1. a 3-atom Pt cluster on Ru(0001), with a quarter layer of O in hcp hollows (2×2), lowest form found, unreacted with the surface: PBEsol (remark: the same calculation in r2SCAN+rVV10 missed its lab check) energy gain per atom on clustering of isolated adatoms (positive if clustering is favourable) 0.37 eV, energy per atom relative to the bulk metal 0.91 eV
2. an isolated pair of neutral N and V atoms, lowest electronic state found, relative to the separate atoms: scalar-relativistic CCSD(T) (remark: not checked against measurements) pair interaction energy at an interatomic distance of 0.8 Å 59.42 eV, pair interaction energy at an interatomic distance of 0.9 Å 31.06 eV, pair interaction energy at an interatomic distance of 1 Å 15.37 eV, pair interaction energy at an interatomic distance of 1.1 Å 6.298 eV, pair interaction energy at an interatomic distance of 1.2 Å 0.905 eV, pair interaction energy at an interatomic distance of 1.3 Å -2.229 eV
3. one cobalt atom on a suspended hexagonal BN single layer with one boron monovacancy: HSE06+rVV10 on r2SCAN+rVV10 geometries (remark: the same calculation in r2SCAN+rVV10 missed its lab check) E_sheet + E_free atom − E_sheet+atom at the most stable site 7.97 eV, penetration transition-state energy vs. free atom -7.02 eV, ΔE at the most stable site, relative to an adatom on the defect-free sheet -7.71 eV, ΔE_TS for passing through the sheet (ref. adatom on pristine sheet) -6.75 eV
4. anatase (titanium dioxide), Mn_Ti, lowest-energy configuration for each charge state: DD-r2SCAN (remark: not checked against measurements) relaxation volume for q = -2, E_F at the VBM 7.1 Å3, ΔV_rel (q = -2, E_F = E_C) 7.5 Å3
5. polar Pca2₁ phase of ZrO2 with 12.5 cat.% La and 12.5 cat.% Ta, σ = 0, single SQS configuration, Zr24La4Ta4O64: PBEsol (remark: the polar phase is strongly distorted) tr(ε^S)/3 (static, relative) 39.4, static dielectric tensor component ε_11 at fixed strain, with 1 along the long axis a 24.6, ε_22(0), electronic plus ionic, at fixed strain 39.0, static dielectric constant along the polar c axis at fixed strain 54.7
6. C2H5(ads) → CH3CH(ads) + H(ads) on Si-terminated Mo3Si(110): rev-vdW-DF2 (remark: this method missed its lab check) activation energy from the adsorbed reactant 0.85 eV
7. gas-phase dissociative electron attachment e⁻ + Hf(NH2)(NMe2)3 → Hf(NMe2)3 + NH2⁻: B2GP-PLYP-D3(BJ)//ωB97X-D3(BJ) (remark: not checked against measurements) thermodynamic threshold (T = 0 K) 3.98 eV
8. pseudomorphic gold on iridium (100): r2SCAN+rVV10 equibiaxial mismatch strain ε_xx = ε_yy relative to the film's own fcc (100) (tensile > 0) -6.5 %
9. amorphous organosilica (SiCOH) with a quarter of its siloxane linkages replaced by Si-CH2-Si (represented by Si32C16O48H32), one triplet O2 molecule, lowest-energy solute site in one amorphous cell, centred 2.75 Å from the nearest atom of the solute-free host, minimum solute–host separation r(O–H) = 2.65 Å: rev-vdW-DF2 on r2SCAN+rVV10 geometries (remark: not checked against measurements; the glass is a bond-switching model; the search can miss sites where the gas takes an electron or reacts) solution energy E_sol (gas-phase reference, negative = bound) -0.27 eV
10. InGaZnO4 (amorphous, quench rate = 3 K/ps), O atom (bonded to 2 In, 1 Ga and 1 Zn; 2.81 Å from the defect) at interstitial H (charge -1; as H on metal; nearest metals In at 1.9 Å, In at 2.0 Å, Ga at 2.7 Å, Ga at 2.8 Å and Zn at 3.0 Å): LAK on r2SCAN geometries (remark: such values missed their lab check; a learned potential made the glass; usually not the lowest form at this charge; the sign means little, as η is near 1) ¹⁷O NMR quadrupolar coupling parameter C_Q 2.05 MHz
11. a-In–Ga–Zn–O with cation ratio In:Ga:Zn = 1:3:6, Zn atom (neighbours O at 1.94, 1.97, 2.00 and 2.37 Å; nearest metal Ga at 2.84 Å; 2.07 Å from the defect) at an O vacancy (charge +1; the missing O was bonded to 1 Ga and 3 Zn; nearest metals Ga at 1.7 Å, Zn at 2.1 Å, Zn at 2.4 Å, Zn at 2.7 Å and Zn at 3.3 Å): HSE06 on r2SCAN geometries (remark: not checked against measurements; a learned potential made the glass; the isotropic part lacks core polarization; this form is never the stable one in HSE06) ⁶⁷Zn isotropic hf coupling 28.1 MHz, smallest-magnitude principal value of the ⁶⁷Zn hyperfine tensor 24.3 MHz, intermediate-magnitude principal value of the ⁶⁷Zn hyperfine tensor 28.0 MHz, zinc-67 principal hyperfine parameter A of largest magnitude 32.0 MHz
12. gas-phase reaction SeMe2 → SeMe + Me: a collision-limit estimate on CCSD(T)//PBE0-D3(BJ) (remark: not checked against measurements) common logarithm of an upper bound on the high-pressure-limit rate constant in s⁻¹ at 200 °C -10.8, common logarithm of an upper bound on the high-pressure-limit rate constant in s⁻¹ at 300 °C -5.8, common logarithm of an upper bound on the high-pressure-limit rate constant in s⁻¹ at 400 °C -2.3
13. silicon carbide (SiC) (P63mc, No. 186), aluminum replacing silicon at the carbon-core 90° Shockley partial basal dislocation, 4H polytype, Burgers vector 1/3⟨1-100⟩, line along ⟨11-20⟩, glide plane (0001), core structure: glide set, with the double-period reconstruction, one defect per 12.3 Å of line: r²SCAN (remark: this method missed its lab check in Si) segregation energy to the dislocation for charge state -1, sign chosen so that positive means attraction 0.49 eV
14. dissociative electron ionisation of an isolated PtOCl2 molecule into PtOCl⁺, atomic chlorine and 2 outgoing electrons: r2SCAN-D4//ωB97X-D3(BJ) (remark: not checked against measurements; a ground state's spin is unsure) thermodynamic threshold (T = 0 K) 12.77 eV
15. gas-phase reaction [Ga(NEtMe)3]2 → 2 Ga(NEtMe)3: r2SCAN-D4//PBE0-D3(BJ) (remark: not checked against measurements) ΔH_diss(298 K) 163.8 kJ/mol
16. gas-phase reaction MoOCl → MoCl + O: r2SCAN-D4//PBE0-D3(BJ) (remark: not checked against measurements) enthalpy of reaction at 298 K 611.3 kJ/mol
17. silicon (Si) (Fd-3m, No. 227), under (111)[11-2] shear, all other stress components relaxed: PBEsol (remark: the same calculation in r2SCAN missed its lab check) ideal shear strength τ_max (first peak of true stress vs. strain) 6.68 GPa
18. Cu2O(100) with 5.6 bridging OH per nm² (a model of copper's native oxide), reaction O-H* + MoCl5 → O-MoCl4* + HCl at a full inhibitor layer of (dimethylamino)trimethylsilane (bound by SiMe3(NMe2) + H* → SiC3H9* + C2H7N; 2.8 per nm²), 1.43 nm² cell, gas at 10 Pa: transition-state theory on HSE06-D3(BJ)//r2SCAN+rVV10 (remark: not checked against measurements; an unconfirmed saddle; with estimated vibrations) log10 of the reaction probability at 400 °C -14.6
19. a-In–Ga–Zn–O with cation ratio In:Ga:Zn = 5:1:3, In atom (with a share of the trapped electrons; neighbours O at 2.15, 2.17, 2.19 and 2.36 Å; nearest metal In at 3.11 Å; 3.06 Å from the defect) at interstitial H (charge -1; as a hydroxyl; nearest metals Zn at 2.4 Å, In at 2.6 Å, In at 2.7 Å, In at 2.7 Å and In at 2.8 Å): LAK on r2SCAN geometries (remark: such values missed their lab check, which had only other elements; a learned potential made the glass; it may ionize in a larger cell; metals trap two of the electrons, and in HSE06 such forms are almost never as stable as charge +1; the sign means little, as η is near 1) C_Q (e²qQ/h) of ¹¹⁵In -158 MHz, asymmetry η_Q of the quadrupole coupling tensor 0.96
20. clean copper (110) surface, reaction HfCl4 → HfCl3* + Cl*, supercell area of 1.08 nm²: rev-vdW-DF2//r2SCAN+rVV10 (remark: not checked against measurements) reaction energy from the separated reactants to the adsorbed products, with the surface annealed -1.36 eV
21. EtOH adsorbed on bare monoclinic HfO2(001), coverage 0.95 per nm², reacted: split into C2H5O (on Hf) and H (on O), 1 O-H bond opened: ωB97M-V//r2SCAN+rVV10 (remark: the surface is metastable, as it has a lower form; other products may be lower) energy change on reactive adsorption of the gas-phase molecule (negative if exothermic) -2.81 eV
22. elementary step Co(C2H4)Cl* → CoCl* + C2H4* on CoAl(110) with mixed Al/Co termination: RPBE//rev-vdW-DF2 (remark: this method puts whole depositions too far uphill; the program warned about an electronic state) reaction energy for separately adsorbed reactants and products -0.90 eV
23. decomposition of *RhCl(PF3)2 to *RhCl(PF3) and *PF3 on NH-modified Rh(111) (NH coverage 5.7 nm⁻²), A = 1.57 nm²: optB88-vdW//rev-vdW-DF2 (remark: the same calculation in rev-vdW-DF2 missed its lab check on clean surfaces' barriers; the barrier may be too high, as the path starts above the reactants' lowest state; an earlier saddle may be higher) activation energy from the adsorbed reactant 0.71 eV, energy of the activated complex relative to the reactant in the gas phase -2.52 eV, difference in gas-referenced transition-state energy between the covered and clean surfaces (covered − clean) 0.74 eV
24. neutral Na atom interacting with a neutral Cu atom in vacuum, lowest state found, classical two-body scattering using the repulsive portion of V(R), COM collision energy: scalar-relativistic CCSD(T) (remark: not checked against measurements; less sure, as one determinant describes the pair poorly) momentum-transfer cross section at 100 eV 2.72 Å², momentum-transfer cross section at 300 eV 1.60 Å², momentum-transfer cross section at 1000 eV 0.751 Å², momentum-transfer cross section at 3000 eV 0.345 Å²